First-principles data

| Formula | Space group | Case | Method | Result |
|---|---|---|---|---|
| In2GaP2Bi | P3m1 | - | DFT-r2SCAN | D(E) averaged from about 0.2 eV below to about 0.2 eV above EF 0.023 states/eV per atom |
| monoclinic Ta2WCN2 | Pm, #6 | - | WC | D(E) averaged from about 0.2 eV below to about 0.2 eV above EF 0.151 states/eV per atom |
| orthorhombic InAuO | Cmme, #67 | pressure: 3 GPa | PBE+D3 | D(E) averaged from about 0.2 eV below to about 0.2 eV above EF 0.097 states/eV per atom |
| orthorhombic IrPtGe2 | Pmc2_1, #26 | (010) plane strained biaxially by -1.2% | DFT-PBE | D(E) averaged from about 0.2 eV below to about 0.2 eV above EF 0.162 states/eV per atom; energy relative to the unstrained structure 4.286 meV atom⁻¹; average in-plane normal stress (+ tensile, − compressive) -3.443 GPa |